r²SCAN+rVV10 predicts that a Ga atom (in CH3Ga; bonded to C, and to 3 O of the surface) of reacted GaMe3 (split into CH3Ga (on O) and 2 × CH3 (on Al)) on bare (0001) surface of α-Al₂O₃ (surface concentration Γ = 0.73 nm⁻²) (remark: other products may be lower) has a bond length Ga-C of 1.92 Å, a shortest bond length Ga-O (to the surface) of 1.91 Å, a longest bond length Ga-O (to the surface) of 1.96 Å and a height above the adsorbate-free surface's top heavy atom of 1.1 Å. r²SCAN+rVV10 gives a Ga atom (in C4H10Ga; bonded to 2 C, and to 2 Si and 2 Ti of the surface) of reacted GaEt3 (split into C4H10Ga (on Si and Ti) and C2H5 (on Si and Ti)) on bare C54-TiSi2(001) (coverage 0.64 per nm²) (remark: the thin slab distorts; the surface is metastable, as it has a lower form; other products may be lower) a bond length Ga-C of 2.02 Å, a shortest bond length Ga-Si (to the surface) of 2.42 Å, a longest bond length Ga-Si (to the surface) of 2.44 Å, a shortest bond length Ga-Ti (to the surface) of 2.77 Å, a longest bond length Ga-Ti (to the surface) of 2.89 Å and a height above the adsorbate-free surface's top heavy atom of 1.6 Å. r²SCAN+rVV10 predicts that a Ga atom (in CH3Ga; bonded to C, and to 4 Mo of the surface) of reacted GaMe3 (split into CH3Ga (on Mo) and 2 × CH3 (on Mo)) on clean Mo(110) surface (surface concentration Γ = 0.89 nm⁻²) (remark: other products may be lower) has a bond length Ga-C of 1.96 Å, a shortest bond length Ga-Mo (to the surface) of 2.58 Å, a longest bond length Ga-Mo (to the surface) of 3.09 Å and a height above the adsorbate-free surface's top heavy atom of 2.0 Å. r²SCAN+rVV10 gives a Ga atom (bonded to 3 C, and to O of the surface) of intact adsorbed GaEt3 on amorphous HfO₂ with 6.7 OH groups/nm² (surface concentration Γ = 0.84 nm⁻²) (remark: one small patch, and a learned potential made the glass) a bond length Ga-C of 2.00 Å, a bond length Ga-O (to the surface) of 2.07 Å and a height above the adsorbate-free surface's top heavy atom of 0.4 Å. r²SCAN+rVV10 gives a Ga atom (in C2H6Ga; bonded to 2 C, and to Si of the surface) of the adsorbed product of the step Si-H* + GaMe3 → Si-GaMe2* + CH4 on H-covered Si(100)-p(2×1) with all dimers doubly occupied (one H per dimer Si) (surface concentration Γ = 0.85 nm⁻²) (remark: the product may have lower forms) a bond length Ga-C of 1.96 Å, a bond length Ga-Si (to the surface) of 2.40 Å and a height above the adsorbate-free surface's top heavy atom of 2.3 Å. r²SCAN+rVV10 predicts that a Ga atom (in CH3Ga; bonded to C, and to 3 Ru of the surface) of reacted GaMe3 (split into CH3Ga (on Ru) and 2 × CH3 (on Ru)) on Ru(0001), with a quarter layer of O in hcp hollows (2×2) (coverage 0.99 per nm²) (remark: other products may be lower) has a bond length Ga-C of 1.94 Å, a shortest bond length Ga-Ru (to the surface) of 2.51 Å, a longest bond length Ga-Ru (to the surface) of 2.55 Å and a height above the adsorbate-free surface's top heavy atom of 0.9 Å.